First-principles data

Task: estimate the r2SCAN+rVV10 result for a substrate-free Hf0.5Zr0.5O2 film 6 cation layers thick, cut parallel to the (010) plane of the monoclinic P21/c crystal (Hf and Zr in alternate planes, in-plane lattice relaxed, with areas as cut, bare) (remark: not checked against measurements).
Answer: effective coordination number in cation layer 1, counted from the surface with the higher vacuum level 5.2, effective coordination number in cation layer 2, counted from the surface with the higher vacuum level 6.5, effective coordination number in cation layer 3, counted from the surface with the higher vacuum level 6.6, effective coordination number in cation layer 4, counted from the surface with the higher vacuum level 6.6, effective coordination number in cation layer 5, counted from the surface with the higher vacuum level 6.4 and effective coordination number in cation layer 6, counted from the surface with the higher vacuum level 5.2

Task: estimate the r2SCAN+rVV10 result for a free-standing (001) film of 6 cation layers cut from tetragonal (P42/nmc) HfO2 (indexed on a 3.6 × 3.6 × 5.2 Å cell, bare) (remark: not checked against measurements).
Answer: layer-resolved ECoN averaged over both slab faces, cation layer 1 from the surface 4.6, layer-resolved ECoN averaged over both slab faces, cation layer 2 from the surface 5.8 and layer-resolved ECoN averaged over both slab faces, cation layer 3 from the surface 6.3